First-principles data

ZnIn2SiP4 (I-42m, no. 121)
functional: r2SCAN meta-GGA
remark: without LO-TO splitting
highest Γ-point phonon frequency: 448 cm⁻¹